Simulation summary

HSE06 gives Sr2AlSbO6 (Fm-3m) a computed minimum vertical gap between the valence and conduction bands of 4.24 eV, a computed fundamental gap including spin–orbit effects of 4.24 eV, a calculated density of 5.97 g cm⁻³ and a formation energy with respect to competing phases of -3 meV/atom.